Within DFT (LDA), HfSnPtSe6 in P3m1 (remark: doubtful: it includes the strain energy of another functional's geometry) is found to have an E_form of -0.67 eV per atom. rhombohedral Ni2CuSn4 in #166 ((0001)-plane biaxial strain: -1%) was studied in PET-OMAD-S (machine-learned potential), where its total energy per atom referenced to zero strain equals 1.808 meV per atom and its average in-plane stress (tensile positive) equals -1.602 GPa. orthorhombic MoCu3 in #59 was studied in optB88-vdW (remark: doubtful: it includes the strain energy of another functional's geometry), where its E_form equals 0.35 eV per atom. Within DFT (LDA), tetragonal Ru5Pt4 in #139 is found to have a density of states within about 0.2 eV of the Fermi energy of 0.902 states/eV per atom.